Calculations on La2O2Te [I4/mmm] with HSE06 yield a calculated band gap of 2.8 eV.
With r2SCAN+rVV10, we obtain for K1 N2 Tc1 [No. 64] a net magnetization of 0.0 μB per atom.
With r²SCAN, we obtain for a La1 Ni1 Sn2(131) slab [No. 63] (slab: large) a H adsorption energy (r2SCAN) of -0.19 eV, a DFT-r2SCAN CO adsorption energy of -1.71 eV and a ΔE(H*) − ΔE(CO*) computed with r2SCAN of 1.52 eV.
Calculations on interstitial H in Sc2SnSe4 [Pnma] with the study of a defect (r2SCAN+rVV10, against HSE06's band edges) yield a formation energy of the defect with the Fermi level at mid-gap, under growth conditions that favour it of 1.26 eV.
With r²SCAN, we obtain for Fe1 Ga2 [No. 123] a formation energy per atom of -0.1 eV/atom.
With r2SCAN+rVV10, we obtain for Ba1 O2 Y1 [No. 194] a shear modulus of 58 GPa and a Young's modulus (Y) of 144 GPa.
With r2SCAN+rVV10, we obtain for In1 Se2 Tl1 [No. 15] a calculated smallest valence-to-conduction band separation at the same k-point of 1.36 eV. In experiments on In1 Se2 Tl1 (TlSe type, I4/mcm), the smallest direct gap is 1.36 eV (single crystal, forbidden direct transition, extrapolated to zero pressure, optical absorption).
With r2SCAN+rVV10, we obtain for a Cd2 Cu1 In1 Se4(20$\bar{1}$) slab [No. 8] a γ$_{surf}$ of 0.5 J/m^2.
With r2SCAN+U, we obtain for Cu3O4 [C2/m] a calculated band gap of 0.0 eV.
With r²SCAN, we obtain for Cl4 I5 Re3 [No. 11] a volume per atom of 36 Å^3/atom.
Calculations on In1 O1 Sc2 [No. 63] with r2SCAN+rVV10 yield a net magnetization of 0.0 μB per atom.
With r²SCAN, we obtain for La4 N39 Ti26 [No. 1] a formation energy per atom of -1.6 eV/atom.
With r²SCAN, we obtain for Mo4 N6 Sc1 [No. 162] a formation energy per atom of -0.9 eV/atom.
Calculations on Y2O2S [Immm] with G₀W₀@r2SCAN yield a lowest direct E$_g$^QP (G0W0 from r2SCAN) of 5.36 eV and an energy of the minimum direct gap above E$_g$ in r²SCAN-based G₀W₀ of 0.35 eV.
With r²SCAN, we obtain for Ni3 Si1 Zr2 [No. 194] a formation energy per atom of -0.6 eV/atom.
With r2SCAN+rVV10, we obtain for Ge1 O6 Pa2 [No. 2] a B$_0$ of 107 GPa.
With r²SCAN, we obtain for interstitial helium in Al1 Bi1 Ir1 Na1 Ru2 Ti3 [No. 119] a binding energy of an extra helium atom to the host lattice of -0.09 eV, a ΔV on adding one He atom of 11.0 Å^3 and a change in total magnetic moment of the cell on adding one He atom of 0.10 μB.
With r²SCAN, we obtain for Ag2PbP2 [Cmcm] a net magnetization of 0.0 μB per atom.
With r2SCAN+rVV10, we obtain for a Pt6 Si1(001) slab [No. 123] an E$_{vac}$ − E$_F$ of 5.3 eV.
With r²SCAN, we obtain for Ba2 Cu1 O6 U1 [No. 87] a formation energy per atom of -2.8 eV/atom.
With r2SCAN+rVV10, we obtain for a Sn1 Te3(210) slab [No. 123] a γ$_{surf}$ of 0.3 J/m^2.
Calculations on beta-BaZn$_2$As$_2$ with r2SCAN+rVV10 yield a shear modulus of 30 GPa and a Young's modulus (Y) of 77 GPa.
Calculations on Pt1 Te1 Th1 [No. 129] with r2SCAN+rVV10 yield a net magnetization of 0.0 μB per atom.
Calculations on Li6 O48 Sb17 Ta1 [No. 12] with HSE06 yield a volume per atom of 11 Å^3/atom.
Calculations on interstitial hydrogen in Cs1 S1 Se2 Sn1 [No. 2] with the study of a defect (r2SCAN+rVV10, against HSE06's band edges) yield a formation energy of H_i⁺ at the VBM of -0.01 eV and a formation energy of the defect with the Fermi level at mid-gap, under growth conditions that favour it of 0.99 eV.
Calculations on a neutral oxygen monovacancy in MgAl$_2$O$_4$ spinel (O-rich) with GGA-PBEsol yield a formation energy of 6.7 eV.
With r²SCAN, we obtain for As4 O1 S1 Sn6 [No. 6] a volume per atom of 24 Å^3/atom.
With r²SCAN, we obtain for an Al1 Ti2 W1(310) slab [No. 225] an E$_{vac}$ − E$_F$ of 3.8 eV.
Calculations on Li2 Mo3 Se4 [No. 148] with r²SCAN yield a formation energy per atom of -0.9 eV/atom.
With r²SCAN, we obtain for Al1 In1 O3 [No. 186] a net magnetization of 0.0 μB per atom.
Calculations on B3 Cu2 Li1 S6 [No. 122] with HSE06 yield a calculated smallest valence-to-conduction band separation at the same k-point of 2.80 eV.
With HSE06, we obtain for Mg1 O4 Tl2 [No. 91] a calculated smallest valence-to-conduction band separation at the same k-point of 1.10 eV.